Computed values

formula & space group & case & functional & remark & formation energy from the elements [eV/atom] & lab value \\
\hline
CsPt2Se3 & R-3m & - & LDA & doubtful: it includes the strain energy of another functional's geometry & -0.65 & - \\
PdNiBi2 & P-3m1 & - & PBE & - & -0.16 & - \\
rock-salt BaS & Fm-3m & - & revPBE+D3 & - & -2.37 & formation enthalpy = -460 kJ/mol, or -2.384 eV/atom (298 K) \\
Cd3ZnO4 & Pmmm & - & PBEsol & - & -1.10 & - \\
NiPdSi & Amm2 & - & PET-OMat-S (machine-learned potential) & - & -0.56 & - \\
NbW2S4Se2 & Cm & - & r²SCAN+rVV10 & doubtful: it includes the strain energy of another functional's geometry & -0.96 & - \\
Li2CuAlAs2 & R3m & - & PW91 & doubtful: it includes the strain energy of another functional's geometry & -0.48 & - \\
Hf2ZrSe3Te3 & Cm & - & r²SCAN+rVV10 & - & -1.28 & - \\
CdBrI & P3m1 & - & PBE+D3 & - & -0.93 & - \\
YScN2 & P4/mmm & - & PET-OMat-S (machine-learned potential) & - & -1.80 & - \\
HfSnO4 & P21212 & - & PBE & - & -2.50 & - \\
Y2GeSiO7 & Cm & - & MACE-MPA-0 (machine-learned potential) & - & -3.08 & - \\
ZrTiTe4 & P2/m & 2D sheet, 1L nanosheet & MACE-MPA-0 (machine-learned potential) & doubtful: it includes the strain energy of another functional's geometry & -0.79 & - \\
EuAl2Ga2 & I4/mmm & - & PBE & - & -0.43 & - \\
CoNiGeSi & P21 & - & PBE & doubtful: it includes the strain energy of another functional's geometry & -0.32 & - \\
Ge3Si & P63mc & - & PBE & doubtful: it includes the strain energy of another functional's geometry & 0.04 & - \\